| formula | case | functional | remark | result |
|---|---|---|---|---|
| free-standing (111) slab of monoclinic (P21/c) HfO2 with 5 cation layers | with 6 H2O taken up on each face per 49 Å² cell | r2SCAN+rVV10 | not checked against measurements | mean bond length of O bound to 3 cations (at the surface) 2.10 Å; mean Bader charge of O bound to 3 cations (at the surface) -1.31 e; mean bond length of O bound to 4 cations (at the surface) 2.17 Å; mean Bader charge of O bound to 4 cations (at the surface) -1.35 e; mean bond length of OH bound to 1 cation (at the surface) 2.16 Å; mean Bader charge of OH bound to 1 cation (at the surface) -0.69 e |
| free-standing ZrO2 slab (parent phase: tetragonal P42/nmc, orientation: (100), cation layers: 8) | indexed on a 3.6 × 3.6 × 5.2 Å cell, in-plane lattice relaxed, with areas as cut, bare | r2SCAN+rVV10 | not checked against measurements; the film left that phase as it relaxed, and what it became depends on the search | mean bond length of O bound to 3 cations (at the surface) 2.14 Å; mean Bader charge of O bound to 3 cations (at the surface) -1.32 e |